First-principles data

harmonic transition-state theory on RPBE//rev-vdW-DF2 gives the reaction Rh(acac)(cod)* → Rh(cyclo[CH2CH2CHCHCH2CHCHCH])(acac)* + H* on Rh(211) precovered with 4.5 Si per nm² (1.78 nm² cell, acac: acetylacetonate, cod: 1,5-cyclooctadiene) (remark: may be too fast, as any rise to the separated fragments isn't counted) a decadic logarithm of the forward rate coefficient in s⁻¹ at 200 °C of -2.8, a decadic logarithm of the forward rate coefficient in s⁻¹ at 300 °C of -0.1, a decadic logarithm of the forward rate coefficient in s⁻¹ at 400 °C of 1.8 and a log10 of the reaction probability per incident gas molecule at 300 °C of -18.7.
harmonic transition-state theory on optB88-vdW//rev-vdW-DF2 gives the elementary step MoCl5* → MoCl4* + Cl* on Si-covered Mo(321) with 5.4 preadsorbed Si atoms per nm² (A = 1.11 nm²) (remark: the same calculation in rev-vdW-DF2 missed its lab check on clean surfaces' barriers; an adsorbed state may be short-lived; it may split as it lands; may be too fast, as any rise to the separated fragments isn't counted) a decadic logarithm of the forward rate coefficient in s⁻¹ at 200 °C of 12.1, a decadic logarithm of the forward rate coefficient in s⁻¹ at 300 °C of 12.1 and a decadic logarithm of the forward rate coefficient in s⁻¹ at 400 °C of 12.2.
harmonic transition-state theory on RPBE//rev-vdW-DF2 predicts that the reaction Al(CH3)2Cl* → Al(CH3)Cl* + CH3* on Al-terminated RuAl(100) precovered with 1.9 tmm per nm² (1.07 nm² cell, tmm: trimethylenemethane) (remark: the barrier may be too high, as the path starts above the reactants' lowest state; no saddle, and the path may rise further; may be too fast, as any rise to the separated fragments isn't counted) has a decadic logarithm of the forward rate coefficient in s⁻¹ at 200 °C of -0.6, a decadic logarithm of the forward rate coefficient in s⁻¹ at 300 °C of 1.6, a decadic logarithm of the forward rate coefficient in s⁻¹ at 400 °C of 3.2 and a log10 of the reactive uptake coefficient at 300 °C, excluding site blocking by the layer of -13.3.
harmonic transition-state theory on RPBE//rev-vdW-DF2 predicts that HF(ads) → F(ads) + H(ads) on Si-terminated HfSi(210) in the b < c < a axis setting has a decadic logarithm of the forward rate coefficient in s⁻¹ at 200 °C of 13.0, a decadic logarithm of the forward rate coefficient in s⁻¹ at 300 °C of 12.9, a decadic logarithm of the forward rate coefficient in s⁻¹ at 400 °C of 12.9, a lg(k_rev/s⁻¹) at 300 °C, site-normalised, unit coverages of 1.4 and a log10 of the reaction probability per incident gas molecule at 300 °C of 0.0.
harmonic transition-state theory on r2SCAN+rVV10//rev-vdW-DF2 predicts that the reaction cyclo[CH(O)CHCH2CH2CHCH]* + O* → cyclo[CH(O)CHCHCH2CHCH]* + OH* on Ir(100) (remark: the same calculation in rev-vdW-DF2 missed its lab check on barriers) has a log10 of the forward rate constant in s⁻¹ at 200 °C, per site at unit coverages of 1.3, a log10 of the forward rate constant in s⁻¹ at 300 °C, per site at unit coverages of 3.3, a log10 of the forward rate constant in s⁻¹ at 400 °C, per site at unit coverages of 4.7 and a lg(k_rev/s⁻¹) at 300 °C, site-normalised, unit coverages of -2.5.
harmonic transition-state theory on r2SCAN+rVV10//rev-vdW-DF2 gives the reaction AlI3* → AlI2* + I* on Al-terminated θ-CuAl2(001) precovered with 2.2 acac per nm² (1.83 nm² cell, acac: acetylacetonate) (remark: the same calculation in rev-vdW-DF2 missed its lab check on clean surfaces' barriers; the layer rearranges into a higher form than its reference, and a lower one may exist; the layer has a lower arrangement that the search missed; the surface itself rearranges; may be too fast, as any rise to the separated fragments isn't counted) a decadic logarithm of the forward rate coefficient in s⁻¹ at 200 °C of 10.3, a decadic logarithm of the forward rate coefficient in s⁻¹ at 300 °C of 10.7 and a decadic logarithm of the forward rate coefficient in s⁻¹ at 400 °C of 11.1.
harmonic transition-state theory on optB88-vdW//rev-vdW-DF2 predicts that the reaction AlCl3* → AlCl2* + Cl* on Al/Sc-terminated Al3Sc(111) precovered with 7.7 Br per nm² (1.16 nm² cell) (remark: the same calculation in rev-vdW-DF2 missed its lab check on clean surfaces' barriers; the saddle has no imaginary mode on a rigid slab; may be too fast, as any rise to the separated fragments isn't counted) has a decadic logarithm of the forward rate coefficient in s⁻¹ at 200 °C of -2.3, a decadic logarithm of the forward rate coefficient in s⁻¹ at 300 °C of 0.2, a decadic logarithm of the forward rate coefficient in s⁻¹ at 400 °C of 1.9 and a log10 of the reactive uptake coefficient at 300 °C, excluding site blocking by the layer of -9.9.
harmonic transition-state theory on optB88-vdW//rev-vdW-DF2 gives the reaction MoI4* → MoI3* + I* on Si-terminated tetragonal MoSi2(112) precovered with 19.4 Mo per nm² (1.24 nm² cell) (remark: the same calculation in rev-vdW-DF2 missed its lab check on clean surfaces' barriers; the surface itself rearranges; the layer rearranges into a lower form than its reference; an adsorbed state may be short-lived; it may split as it lands; the barrier may be too high, as the path starts above the reactants' lowest state; only an estimate, as no saddle converged; may be too fast, as any rise to the separated fragments isn't counted; further bonds break past the saddle) a decadic logarithm of the forward rate coefficient in s⁻¹ at 200 °C of 7.0, a decadic logarithm of the forward rate coefficient in s⁻¹ at 300 °C of 8.0 and a decadic logarithm of the forward rate coefficient in s⁻¹ at 400 °C of 8.7.